SnGeSe4 [Cmmm, orthorhombic] was studied in PBE, where its heat of formation equals -0.03 eV per atom.

YHf2V [Pmm2, orthorhombic] was studied in PBE, where its heat of formation equals 0.31 eV per atom.

Within PET-OMAD-S (machine-learned potential), Ta3V3GaGe [R3, rhombohedral] is found to have a heat of formation of -0.21 eV per atom.

KSn2Br5 [I4/mcm] was studied in PBE, where its heat of formation equals -1.13 eV per atom.